Hf4N3(100) surface [No. 139], thickness t = 9.0 Å
functional: r2SCAN
electronic density of states near the Fermi level (within about 0.2 eV): 0.547 states/eV per atom

Si5C [No. 119], Co_Si (site 2 of 3), 1/45 substitution
functional: PBEsol
electronic density of states near the Fermi level (within about 0.4 eV): 0.158 states/eV per atom